GeSi$_{3}$ (P$\bar{4}$m2, no. 115), at 0.5 GPa by DFT-HSE06 => calculated minimum direct energy gap 1.244 eV
Ti$_{3}$TaRu$_{4}$ (P4/mmm, no. 123) by DFT-HSE06 (remark: doubtful: it includes the strain energy of another functional's geometry) => formation energy per atom -0.89 eV/atom
V$_{3}$CN$_{2}$ (Amm2, no. 38) by MACE-MPA-0 (machine-learned potential) => volume 9.6 Å³ per atom
Cs$_{2}$KOBr (P4/mmm, no. 123) by SevenNet-l3i5 (machine-learned potential) => Voigt–Reuss–Hill shear modulus 7.34 GPa, modulus of elasticity (Hill average) 19.09 GPa, single-crystal elastic constant C11 28.95 GPa, single-crystal elastic constant C12 8.33 GPa, single-crystal elastic constant C13 8.82 GPa, single-crystal elastic constant C33 35.11 GPa
ScZrGa$_{4}$ (F$\bar{4}$3m, no. 216) by DFT (LDA) => volume 16.4 Å³ per atom
Cd2Al2O5 (R3m) by DFT-r2SCAN => lowest q = 0 optical phonon frequency ν$_{opt}$ (minus sign if imaginary) 46.57 cm⁻¹
W$_{3}$Ti (Ama2, no. 40) by DFT-r2SCAN => formation energy per atom 0.07 eV/atom
MnFe$_{2}$Ni$_{3}$ (P4/mmm, no. 123) by DFT-PBEsol => electronic DOS in a window of about ±0.2 eV centered on the Fermi energy 1.015 states/eV per atom, near-E$_{F}$ spin polarization -64.61 %, largest local magnetic moment (spin contribution) 3.338 μB